Computed values

Formula & System & Functional & Remark & Result \\
\hline
HfO2/SiO2 on a (001)-oriented silicon substrate & O vacancy (charge 0; 0.1 Å into the amorphous SiO2 from the Si/SiO2 interface at the channel's upper face; nearest its centre are Si at 1.3 Å, Si at 1.3 Å and O at 2.2 Å) in a stack & PBEsol on HSE06 geometries & atoms' shifts narrowly missed their lab check; one small model of the interface & initial-state contribution to the defect-induced Si 2p binding-energy shift ΔEB, averaged over 2 atoms at a distance of 1.3 Å from the defect center -0.17 eV; initial-state contribution to the defect-induced O 1s binding-energy shift ΔEB, averaged over 2 atoms at a distance of 2.2 Å from the defect center 0.11 eV; initial-state contribution to the defect-induced Si 2p binding-energy shift ΔEB, averaged over 2 atoms at a distance of 3.1 Å from the defect center 0.08 eV; initial-state contribution to the defect-induced Si 2p binding-energy shift ΔEB, averaged over 2 atoms at a distance of 3.2 Å from the defect center 0.11 eV; defect-induced initial-state Si 2p CLS of a single atom at 3.5 Å from the centre of the defect 0.04 eV; defect-induced initial-state Si 2p CLS of a single atom at 3.6 Å from the centre of the defect 0.08 eV \\
Al2O3-on-silicon system with (001) substrate orientation & Si dangling bond (backed by two Si and one O) (charge -1; 0.6 Å into the Si from the interface; nearest its centre are Si at 0.0 Å, O at 1.8 Å and Si at 2.3 Å) in a stack & PBEsol on HSE06 geometries & atoms' shifts narrowly missed their lab check; one small model of the interface & defect-induced initial-state Si 2p CLS of a single atom at 0.0 Å from the centre of the defect -0.53 eV; defect-induced initial-state O 1s CLS of a single atom at 1.8 Å from the centre of the defect 0.22 eV; initial-state Si 2p core-level shift (CLS) in binding energy due to the defect for a single atom at 2.3 Å from its centre (lower in value of 2 inequivalent sites there) -0.18 eV; defect-induced Si 2p XPS binding energy shift in the initial-state approximation for the one atom of the higher-valued of 2 types located 2.3 Å from the center of the defect -0.06 eV; defect-induced initial-state Al 2p CLS of a single atom at 2.4 Å from the centre of the defect -0.12 eV; initial-state O 1s core-level shift (CLS) in binding energy due to the defect for a single atom at 3.3 Å from its centre (lower in value of 2 inequivalent sites there) -0.56 eV \\
SiO2-on-Si3N4 structure & Si dangling bond (backed by three N) with Sb in place of the Si (charge 0; 6.6 Å into the amorphous Si3N4 from the interface; nearest its centre are Sb at 0.0 Å, N at 2.1 Å and N at 2.1 Å) in a stack & PBEsol on HSE06 geometries & atoms' shifts narrowly missed their lab check; one small model of the interface & defect-induced Si 2p XPS binding energy shift in the initial-state approximation for the one atom of the higher-valued of 2 types located 2.9 Å from the center of the defect -0.05 eV; defect-induced initial-state Si 2p CLS of a single atom at 3.0 Å from the centre of the defect -0.14 eV; initial-state contribution to the defect-induced Si 2p binding-energy shift ΔEB, averaged over 2 atoms at a distance of 3.3 Å from the defect center -0.12 eV; defect-induced initial-state Si 2p CLS of a single atom at 3.4 Å from the centre of the defect 0.06 eV; defect-induced initial-state N 1s CLS of a single atom at 3.4 Å from the centre of the defect 0.07 eV; initial-state Si 2p core-level shift (CLS) in binding energy due to the defect for a single atom at 3.5 Å from its centre (lower in value of 2 inequivalent sites there) -0.07 eV \\
Si3N4/GaN structure with polar interfaces & N vacancy (charge -1; 5.1 Å into the amorphous Si3N4 from the interface at the Ga face (0001) of GaN; nearest its centre are Si at 1.7 Å, Si at 2.0 Å and N at 2.7 Å) in a stack & PBEsol on HSE06 geometries & atoms' shifts narrowly missed their lab check; one small model of the interface; includes a wider rearrangement of the stack; atoms move off their sites; a lower structure may be missing & defect-induced initial-state Si 2p CLS of a single atom at 1.7 Å from the centre of the defect -0.88 eV; defect-induced initial-state Si 2p CLS of a single atom at 2.0 Å from the centre of the defect -1.55 eV; initial-state N 1s core-level shift (CLS) in binding energy due to the defect for a single atom at 2.7 Å from its centre (lower in value of 2 inequivalent sites there) -1.68 eV; defect-induced N 1s XPS binding energy shift in the initial-state approximation for the one atom of the higher-valued of 2 types located 2.7 Å from the center of the defect -1.14 eV; defect-induced initial-state N 1s CLS of a single atom at 2.8 Å from the centre of the defect -0.15 eV; initial-state contribution to the defect-induced N 1s binding-energy shift ΔEB, averaged over 2 atoms at a distance of 3.0 Å from the defect center -0.54 eV \\
HfO2/SiO2 on Si0.5Ge0.5(001) strained to Si & Si dangling bond (backed by two Si and one Ge) (charge 0; spin moment 1 μB; 0.6 Å into the Si0.5Ge0.5 from the Si0.5Ge0.5/SiO2 interface at the channel's upper face; nearest its centre are Si at 0.0 Å, Si at 2.4 Å and Ge at 2.4 Å) in a stack & PBEsol on HSE06 geometries & atoms' shifts narrowly missed their lab check; one small model of the interface; the alloy is an ordered stand-in & defect-induced initial-state Si 2p CLS of a single atom at 0.0 Å from the centre of the defect 0.06 eV; initial-state contribution to the defect-induced Si 2p binding-energy shift ΔEB, averaged over 2 atoms at a distance of 2.4 Å from the defect center -0.01 eV; defect-induced initial-state Ge 2p CLS of a single atom at 2.4 Å from the centre of the defect 0.02 eV; defect-induced initial-state Ge 2p CLS of a single atom at 3.4 Å from the centre of the defect 0.02 eV; defect-induced initial-state O 1s CLS of a single atom at 3.4 Å from the centre of the defect -0.03 eV; defect-induced initial-state Si 2p CLS of a single atom at 3.6 Å from the centre of the defect 0.00 eV \\
SiO2 on Si(001) under 1.5% biaxial tension & Si vacancy (charge -1; spin moment 1 μB; 7.6 Å into the Si from the interface; nearest its centre are Si at 1.8 Å, Si at 2.0 Å and Si at 2.1 Å) in a stack & PBEsol on HSE06 geometries & atoms' shifts narrowly missed their lab check; one small model of the interface & defect-induced initial-state Si 2p CLS of a single atom at 4.3 Å from the centre of the defect -0.28 eV \\
fully strained Si0.5Ge0.5 on Si(001) & Si vacancy (charge -2; 4.9 Å into the Si0.5Ge0.5 from the interface; nearest its centre are Si at 1.8 Å, Si at 1.9 Å and Ge at 2.0 Å) in a stack & PBEsol on HSE06 geometries & atoms' shifts narrowly missed their lab check; one small model of the interface & defect-induced initial-state Si 2p CLS of a single atom at 1.8 Å from the centre of the defect 0.14 eV; defect-induced initial-state Si 2p CLS of a single atom at 1.9 Å from the centre of the defect 0.11 eV; initial-state contribution to the defect-induced Ge 2p binding-energy shift ΔEB, averaged over 2 atoms at a distance of 2.0 Å from the defect center -0.80 eV; defect-induced initial-state Si 2p CLS of a single atom at 3.5 Å from the centre of the defect -0.06 eV; defect-induced initial-state Ge 2p CLS of a single atom at 3.5 Å from the centre of the defect -0.27 eV; defect-induced initial-state Si 2p CLS of a single atom at 3.7 Å from the centre of the defect -0.34 eV \\
SiO2 on InGaZnO4 (both amorphous, model 2) & O vacancy (charge 0; 2.9 Å into the amorphous SiO2 from the interface; nearest its centre are O at 2.6 Å, O at 2.6 Å and O at 2.7 Å) in a stack & PBEsol on HSE06 geometries & atoms' shifts narrowly missed their lab check; one small model of the interface; includes a wider rearrangement of the stack; atoms move off their sites; the carrier is trapped on other atoms nearby & initial-state Si 2p core-level shift (CLS) in binding energy due to the defect for a single atom at 3.6 Å from its centre (lower in value of 2 inequivalent sites there) 0.00 eV; defect-induced Si 2p XPS binding energy shift in the initial-state approximation for the one atom of the higher-valued of 2 types located 3.6 Å from the center of the defect 0.19 eV; defect-induced ΔEB(O 1s) (initial state, one atom 3.6 Å from the defect center, 3rd highest of 3 distinct values there) -1.09 eV; initial-state ΔBE(O 1s) due to the defect (single atom, 2nd highest ΔBE of 3 site types 3.6 Å from defect center) -0.02 eV; defect-induced O 1s BE shift without final-state effects (one atom 3.6 Å from the defect center, maximum signed value of the 3 site types there) 0.05 eV \\
monoclinic HfO2(001) on amorphous SiO2 & interstitial H (charge -1; 4.1 Å into the amorphous SiO2 from the interface; nearest its centre are H at 0.0 Å, Si at 1.5 Å and O at 2.5 Å) in a stack & PBEsol on HSE06 geometries & atoms' shifts narrowly missed their lab check; one small model of the interface & defect-induced initial-state Si 2p CLS of a single atom at 4.0 Å from the centre of the defect -0.32 eV; defect-induced initial-state Si 2p CLS of a single atom at 4.1 Å from the centre of the defect -0.27 eV \\
Si4O5N2-on-silicon system with (001) substrate orientation & O vacancy with added F (charge -1; 2.1 Å into the amorphous Si4O5N2 from the interface; nearest its centre are Si at 0.5 Å, O at 1.5 Å and O at 1.5 Å) in a stack & PBEsol on HSE06 geometries & atoms' shifts narrowly missed their lab check; one small model of the interface & initial-state Si 2p core-level shift (CLS) in binding energy due to the defect for a single atom at 3.2 Å from its centre (lower in value of 2 inequivalent sites there) -1.70 eV; defect-induced Si 2p XPS binding energy shift in the initial-state approximation for the one atom of the higher-valued of 2 types located 3.2 Å from the center of the defect -0.26 eV; defect-induced initial-state O 1s CLS of a single atom at 3.7 Å from the centre of the defect -0.16 eV; defect-induced initial-state O 1s CLS of a single atom at 3.8 Å from the centre of the defect -0.23 eV; defect-induced initial-state O 1s CLS of a single atom at 3.9 Å from the centre of the defect -0.28 eV; defect-induced initial-state N 1s CLS of a single atom at 4.2 Å from the centre of the defect -0.19 eV \\
4H-SiC(11-20)/SiO2 interface structure & O vacancy (charge +2; 2.0 Å into the amorphous SiO2 from the interface; nearest its centre are O at 1.4 Å, Si at 1.8 Å and Si at 2.3 Å) in a stack & PBEsol on HSE06 geometries & atoms' shifts narrowly missed their lab check; one small model of the interface; atoms move off their sites & defect-induced initial-state Si 2p CLS of a single atom at 2.9 Å from the centre of the defect 2.08 eV; defect-induced initial-state O 1s CLS of a single atom at 3.0 Å from the centre of the defect 1.71 eV; defect-induced initial-state Si 2p CLS of a single atom at 3.3 Å from the centre of the defect 1.42 eV; defect-induced initial-state O 1s CLS of a single atom at 3.5 Å from the centre of the defect 0.74 eV; initial-state O 1s core-level shift (CLS) in binding energy due to the defect for a single atom at 3.6 Å from its centre (lower in value of 2 inequivalent sites there) 1.45 eV; defect-induced O 1s XPS binding energy shift in the initial-state approximation for the one atom of the higher-valued of 2 types located 3.6 Å from the center of the defect 3.58 eV \\
Si3N4 on the polar faces of Al0.25Ga0.75N & Si dangling bond (backed by three N) (charge 0; spin moment 1 μB; 5.1 Å into the amorphous Si3N4 from the interface at the N face (000-1) of Al0.25Ga0.75N; nearest its centre are Si at 0.0 Å, N at 1.7 Å and N at 1.7 Å) in a stack & PBEsol on HSE06 geometries & atoms' shifts narrowly missed their lab check; one small model of the interface & defect-induced initial-state Si 2p CLS of a single atom at 0.0 Å from the centre of the defect 0.24 eV; defect-induced initial-state N 1s binding-energy shift averaged over 2 atoms 1.7 Å from the defect center (lower-valued of 2 site types at that distance) 0.07 eV; defect-induced N 1s XPS binding energy shift in the initial-state approximation for the one atom of the higher-valued of 2 types located 1.7 Å from the center of the defect 0.14 eV; initial-state contribution to the defect-induced Si 2p binding-energy shift ΔEB, averaged over 2 atoms at a distance of 2.7 Å from the defect center 0.01 eV; defect-induced initial-state Si 2p CLS of a single atom at 2.8 Å from the centre of the defect 0.02 eV; defect-induced initial-state N 1s CLS of a single atom at 2.9 Å from the centre of the defect 0.03 eV \\
HfO2-on-silicon system with (001) substrate orientation & Si vacancy (charge -1; spin moment 1 μB; 4.6 Å into the Si from the interface; nearest its centre are Si at 0.8 Å, Si at 2.1 Å and Si at 2.2 Å) in a stack & PBEsol on HSE06 geometries & atoms' shifts narrowly missed their lab check; one small model of the interface; atoms move off their sites & defect-induced initial-state Si 2p CLS of a single atom at 3.5 Å from the centre of the defect -0.08 eV; initial-state contribution to the defect-induced Si 2p binding-energy shift ΔEB, averaged over 2 atoms at a distance of 3.6 Å from the defect center -0.18 eV; defect-induced initial-state Si 2p CLS of a single atom at 3.7 Å from the centre of the defect -0.27 eV; initial-state Si 2p core-level shift (CLS) in binding energy due to the defect for a single atom at 3.8 Å from its centre (lower in value of 2 inequivalent sites there) -0.36 eV; defect-induced Si 2p XPS binding energy shift in the initial-state approximation for the one atom of the higher-valued of 2 types located 3.8 Å from the center of the defect -0.27 eV; defect-induced initial-state Si 2p CLS of a single atom at 3.9 Å from the centre of the defect -0.39 eV \\
SiO2-capped Si0.75Ge0.25(001) pseudomorphically strained to silicon & Ge vacancy (charge 0; 6.3 Å into the Si0.75Ge0.25 from the interface; nearest its centre are Si at 2.0 Å, Si at 2.0 Å and Ge at 2.0 Å) in a stack & PBEsol on HSE06 geometries & atoms' shifts narrowly missed their lab check; one small model of the interface; the alloy is an ordered stand-in & defect-induced Si 2p XPS binding energy shift in the initial-state approximation for the one atom of the higher-valued of 2 types located 3.6 Å from the center of the defect 0.26 eV; initial-state Si 2p core-level shift (CLS) in binding energy due to the defect for a single atom at 3.7 Å from its centre (lower in value of 2 inequivalent sites there) -0.17 eV; defect-induced Si 2p XPS binding energy shift in the initial-state approximation for the one atom of the higher-valued of 2 types located 3.7 Å from the center of the defect 0.19 eV; initial-state contribution to the defect-induced Si 2p binding-energy shift ΔEB, averaged over 2 atoms at a distance of 3.8 Å from the defect center -0.03 eV; defect-induced ΔEB(Si 2p) (initial state, one atom 3.9 Å from the defect center, 3rd highest of 3 distinct values there) -0.19 eV; mean defect-induced initial-state ΔEB(Si 2p) over 3 atoms 3.9 Å from the defect's centre (2nd highest of 3 groups there) -0.09 eV \\
bilayer of a-Al2O3 on top of a-SiO2 & interstitial H (charge -1; 3.8 Å into the amorphous SiO2 from the interface; nearest its centre are H at 0.0 Å, Si at 1.5 Å and O at 2.5 Å) in a stack & PBEsol on HSE06 geometries & atoms' shifts narrowly missed their lab check; one small model of the interface; atoms move off their sites & defect-induced initial-state Si 2p CLS of a single atom at 1.5 Å from the centre of the defect -1.43 eV; initial-state contribution to the defect-induced O 1s binding-energy shift ΔEB, averaged over 2 atoms at a distance of 2.5 Å from the defect center -0.93 eV; defect-induced initial-state O 1s CLS of a single atom at 2.6 Å from the centre of the defect -0.88 eV; defect-induced initial-state O 1s CLS of a single atom at 2.9 Å from the centre of the defect -0.20 eV; defect-induced initial-state O 1s CLS of a single atom at 3.0 Å from the centre of the defect -0.60 eV; defect-induced initial-state O 1s CLS of a single atom at 3.2 Å from the centre of the defect -0.20 eV \\